Formula; Symmetry; Functional; Remark; Energy of formation [eV per atom]
orthorhombic Pt2Fe; Immm, #71; MACE-MPA-0 (machine-learned potential); -; -0.20
Na2LiRhH6; Fm-3m; RPA@r2SCAN; -; -0.38
Ti2ZnSn; P4/mmm; r2SCAN+rVV10; -; -0.35
rhombohedral AlFBrI; R3m, #160; BEEF-vdW; -; -1.24
triclinic V2O2IBr3; P1, #1; TM; doubtful: it includes the strain energy of another functional's geometry; -1.53
trigonal WPtBaO6; P312, #149; MS1; -; -1.90
cubic Al2Ti6N; Fm-3m, #225; MS-PBEl; -; -0.62
triclinic GaInZnTeS3; P1, #1; r2SCAN+D3(BJ); -; -0.78
trigonal CdBa2F6; P-3m1, #164; r2SCAN+D4; -; -3.61
orthorhombic W3Ta; Immm, #71; PBEsol; -; -0.09
Zn2LaCu; F-43m; LAK; -; -0.20
CaIrB; P-6m2; PET-OMat-S (machine-learned potential); -; -0.49